the gas-phase dissociative electron attachment e⁻ + AlHEt → AlH⁻ + C2H5 was studied in B2GP-PLYP-D3(BJ)//ωB97X-D3(BJ) (remark: not checked against measurements), where its 0 K thermochemical threshold energy equals 1.60 eV.
Within PBE0-D3(BJ)//ωB97X-D3(BJ), the gas-phase dissociative ionization e⁻ + ZnMe(OtBu) → Zn(OtBu)⁺ + CH3 + 2 e⁻ (remark: not checked against measurements) is found to have a 0 K thermochemical threshold energy of 11.10 eV.
dissociative electron ionisation of an isolated LuH2 molecule into LuH⁺, atomic hydrogen and 2 outgoing electrons was studied in PBE0-D3(BJ)//ωB97X-D3(BJ) (remark: not checked against measurements), where its 0 K thermochemical threshold energy equals 8.92 eV.
the gas-phase dissociative electron attachment e⁻ + GaMe2(tBu) → GaMe(tBu) + CH3⁻ was studied in r2SCAN-D4//ωB97X-D3(BJ) (remark: not checked against measurements), where its 0 K thermochemical threshold energy equals 3.05 eV.
the gas-phase dissociative electron attachment e⁻ + Ti(vinyl)Cl3 → TiCl3⁻ + C2H3 was studied in CCSD(T)//ωB97X-D3(BJ) (remark: not checked against measurements; some of this molecule's thresholds have a large triples correction), where its 0 K thermochemical threshold energy equals 0.76 eV.
the gas-phase DEA reaction VO2(OH) + e⁻ → VO(OH) + O⁻ was studied in PBE0-D3(BJ)//ωB97X-D3(BJ) (remark: not checked against measurements), where its 0 K thermochemical threshold energy equals 3.98 eV.
the gas-phase ion-pair formation e⁻ + ZnH(SMe) → Zn(SMe)⁺ + H⁻ + e⁻ was studied in B2GP-PLYP-D3(BJ)//ωB97X-D3(BJ) (remark: not checked against measurements), where its 0 K thermochemical threshold energy equals 10.45 eV.
Within PBE0-D3(BJ)//ωB97X-D3(BJ), the gas-phase dissociative electron attachment e⁻ + Co(O)H → CoO + H⁻ (remark: not checked against measurements; the double hybrid and the other functionals disagree) is found to have a 0 K thermochemical threshold energy of 1.88 eV.
the gas-phase dissociative electron attachment e⁻ + W(CO)4(NCMe) → W(CO)4⁻ + MeCN (NCMe: acetonitrile) was studied in PBE0-D3(BJ)//ωB97X-D3(BJ) (remark: not checked against measurements), where its 0 K thermochemical threshold energy equals -0.37 eV.
the gas-phase ion-pair formation e⁻ + Sb2 → Sb⁺ + Sb⁻ + e⁻ (parent molecule: diantimony) was studied in PBE0-D3(BJ)//ωB97X-D3(BJ) (remark: not checked against measurements; an atom's spin-orbit lowering may be too small), where its 0 K thermochemical threshold energy equals 10.44 eV.
the gas-phase dissociative electron attachment e⁻ + GeMe2(SiH3) → GeMe2 + SiH3⁻ was studied in CCSD(T)//ωB97X-D3(BJ) (remark: not checked against measurements; a structure keeps a stray imaginary mode), where its 0 K thermochemical threshold energy equals 0.54 eV.
Within PBE0-D3(BJ)//ωB97X-D3(BJ), the gas-phase dissociative electron attachment e⁻ + Hf(NMe2)2(OH) → Hf(NMe2)(OH) + NMe2⁻ (remark: not checked against measurements) is found to have a 0 K thermochemical threshold energy of 3.37 eV.
Within r2SCAN-D4//ωB97X-D3(BJ), the gas-phase dissociative electron attachment e⁻ + ZrBr4 → ZrBr3 + Br⁻ (remark: not checked against measurements) is found to have a 0 K thermochemical threshold energy of 0.95 eV.
Within PBE0-D3(BJ)//ωB97X-D3(BJ), the gas-phase dissociative ionization e⁻ + nPr → C3H6⁺ + H + 2 e⁻ (parent molecule: propyl radical) (remark: not checked against measurements) is found to have a 0 K thermochemical threshold energy of 10.86 eV.
the gas-phase dissociative ionization e⁻ + Et2S → CH3CHSCH2CH3 + H⁺ + 2 e⁻ (parent molecule: diethyl sulfide) was studied in r2SCAN-D4//ωB97X-D3(BJ) (remark: not checked against measurements), where its 0 K thermochemical threshold energy equals 17.25 eV.
dissociative electron ionisation of an isolated GaH(AsH3) molecule into Ga(AsH3)⁺, atomic hydrogen and 2 outgoing electrons was studied in r2SCAN-D4//ωB97X-D3(BJ) (remark: not checked against measurements), where its 0 K thermochemical threshold energy equals 8.30 eV.